rev-vdW-DF2 predicts that Mo/Si-terminated tetragonal MoSi$_{2}$(110) with adsorbed cyclo[CH(SiCl$_{2}$)CHCHCHCH] has a nearest surface Mo distance from adsorbate Si of 2.50 Å, a shortest Si_ads–Si_surf distance of 2.79 Å, a nearest surface Mo distance from adsorbate Cl of 2.67 Å, a nearest surface Si distance from adsorbate C of 1.96 Å, a nearest surface Mo distance from adsorbate C of 2.35 Å and a r$_{max}$(Cl–Si), adsorbate-internal bonds of 2.43 Å.
rev-vdW-DF2 predicts that Si$_{2}$H$_{6}$ on Mo(321) with 10.8 preadsorbed F atoms per nm² (periodic surface cell of 1.11 square nanometres) (remark: an adsorbate has partly split; an adsorbed state may be short-lived; it may split as it lands) has a nearest surface Mo distance from adsorbate Si of 2.45 Å, a nearest surface Mo distance from adsorbate H of 1.81 Å, a r$_{max}$(Si–H), adsorbate-internal bonds of 1.75 Å and a r(Si–Si) within the adsorbate of 2.83 Å.